compound & case & method & remark & result \\
\hline
gaseous ZnEt(NHtBu)⁻ & doublet, anion of: (tert-butylamido)(ethyl)zinc & ωB97X-D3(BJ) & the ion is at best metastable & center-to-ligand Zn-C separation 2.028 angstrom; r(Zn-N) 1.918 angstrom; angle subtended at Zn by C and N 132 deg \\
exchange reaction Zn(CH3)2(g) + AlCl3(g) → Zn(CH3)Cl(g) + Al(CH3)Cl2(g) & - & ωB97X-D3(BJ) & - & d(Zn-C) for the reacting bond of reactant 1 1.94 angstrom; Mayer bond order (MBO) of the reactive Zn–C bond in the first reactant 1.01; q_Hirshfeld(Zn) in the first reactant 0.48 e; reacting Al-Cl bond distance in reactant 2 2.07 angstrom; Mayer bond order in reactant 2 of the Al–Cl bond involved in the reaction 1.27; q(Al) (Hirshfeld, second reactant) 0.54 e \\
gaseous ZnMeBr & name: bromo(methyl)zinc & ωB97X-D3(BJ) & - & r(Zn-C) 1.929 angstrom; r(Zn-Br) 2.242 angstrom; angle subtended at Zn by Br and C 180 deg \\
gaseous Zn(tBu) & name: (tert-butyl)zinc & ωB97X-D3(BJ) & - & center-to-ligand Zn-C separation 2.109 angstrom \\
gaseous Zn(vinyl)2 & name: divinylzinc & ωB97X-D3(BJ) & - & center-to-ligand Zn-C separation 1.926 angstrom; carbon–zinc–carbon angle 179 deg \\
gaseous ZnMe(OSiMe3)⁺ & doublet, cation of: methyl(trimethylsiloxo)zinc & ωB97X-D3(BJ) & - & center-to-ligand Zn-C separation 1.913 angstrom; r(Zn-O) 1.819 angstrom; angle subtended at Zn by C and O 180 deg \\
vapor-phase conversion of Zn(CH3)2 to Zn(N(CH3)2)(CH3) by ligand exchange with SiH3N(CH3)2 (byproduct SiH3CH3) & - & ωB97X-D3(BJ) & - & d(Zn-C) for the reacting bond of reactant 1 1.94 angstrom; Mayer bond order (MBO) of the reactive Zn–C bond in the first reactant 1.01; q_Hirshfeld(Zn) in the first reactant 0.48 e; reacting Si-N bond distance in reactant 2 1.72 angstrom; Mayer bond order in reactant 2 of the Si–N bond involved in the reaction 1.11; q(Si) (Hirshfeld, second reactant) 0.34 e \\
gaseous ZnMe2(NH3) & name: amminedimethylzinc & ωB97X-D3(BJ) & - & center-to-ligand Zn-C separation 1.970 angstrom; r(Zn-N) 2.350 angstrom; carbon–zinc–carbon angle 162 deg; angle subtended at Zn by C and N 99 deg \\
the transition state of the gas-phase ligand exchange Ni(CH2CHCH2)Cp + Zn(C2H5)2 → Ni(C2H5)Cp + Zn(CH2CHCH2)(C2H5) & singlet path & ωB97X-D3(BJ) & - & forming Zn–C bond length 2.15 angstrom; MBO of the forming Zn–C bond 0.77 \\
gaseous ZnMe(SiCl3) & name: methyl(trichlorosilyl)zinc & ωB97X-D3(BJ) & - & r(Zn-C) 1.941 angstrom; r(Zn-Si) 2.353 angstrom; angle subtended at Zn by C and Si 180 deg \\
gas-phase ligand-exchange TS for Zn(CH3)2 + Si2H6 → ZnH(CH3) + CH3SiH2SiH3 & singlet pathway & ωB97X-D3(BJ) & - & r(Zn–C) for the bond being broken 2.20 angstrom; Zn–C Mayer BO (bond being broken) 0.44; r(Si–H) for the bond being broken 1.68 angstrom; Si–H Mayer BO (bond being broken) 0.47; forming Zn–H bond length 1.70 angstrom; MBO of the forming Zn–H bond 0.45 \\
the reactant complex of the gas-phase protolysis Zn(CH3)2 + N2H4 → Zn(NH2NH)(CH3) + CH4 & singlet & ωB97X-D3(BJ) & - & zinc–carbon distance for the bond that the reaction cleaves 1.97 angstrom; MBO(Zn–C) for the bond broken during the reaction 0.97; hydrogen–nitrogen distance for the bond that the reaction cleaves 1.01 angstrom; MBO(H–N) for the bond broken during the reaction 0.98; zinc–nitrogen distance for the bond that the reaction forms 2.33 angstrom; Zn-N MBO (bond formed on reaction) 0.22 \\